Task: estimate the r2SCAN result for substitutional S at an Al site of the coincidence interface joining Al-terminated θ-phase CuAl2(001) to Ta-terminated WC-structured TaN(0001) (lowest-energy site, one solute atom per 1.08 nm², 3:15 surface unit cell match, twist angle 15°, TaN strain 0.1% and -3.7%) (remark: an idealized interface, with no sites tried inside the TaN).
Answer: minimum S-Ta distance from the solute 2.42 Å, minimum S-Al distance from the solute 2.89 Å, minimum S-N distance from the solute 3.23 Å and Voronoi atomic volume of segregated S 17.4 Å^3